{"compound": "Ta3NbW2Cu2", "space_group": "Pmm2", "method": "HSE06", "heat of formation [eV per atom]": 0.07}
{"compound": "Co3Mn2Pd2Ni", "space_group": "P-4m2", "method": "PET-OMat-S (machine-learned potential)", "heat of formation [eV per atom]": 0.02}
{"compound": "tetragonal LaRu2Zr2", "space_group": "No. 139", "method": "PBEsol", "heat of formation [eV per atom]": -0.28}
{"compound": "monoclinic Hf2Ir3Ni4", "space_group": "No. 12", "method": "PBEsol", "heat of formation [eV per atom]": -0.38}